K2Cr2Sb2O7 in C2/m / r²SCAN / largest spin moment on one atom: 2.680 μB
NaRb3H4 in Pmmm, -1% uniaxial strain along [010] / GGA-PBE / energy relative to the unstrained cell: 0.378 meV/atom / uniaxial stress, positive in tension: -0.264 GPa
AgS in Pnma / HSE06@PBE / calculated smallest direct gap: 1.689 eV
Ru4Pt2NiAl7 in P4mm, +2.4% uniaxial strain along [110], other dimensions held / r²SCAN / calculated band gap: 0.00 eV
MoS2, 2D form / GGA-PBEsol / electron affinity: 4.12 eV
Ru2CoCu in Pmm2 / GGA-PBEsol / magnetic moment: 0.40 μB per atom
NiZnSe2 in R-3m, -1.6% biaxial strain in the (0001) plane / PET-OMat-S (machine-learned potential) (remark: without LO-TO splitting) / highest zone-center phonon: 209 cm⁻¹
ordered Ba0.8Sr0.2ZrO3 in Cmmm, +0.75% biaxial strain in the (001) plane / PET-MAD-S 1.6 (machine-learned potential) / energy relative to the unstrained cell: 1.744 meV/atom / mean in-plane stress, positive in tension: 2.518 GPa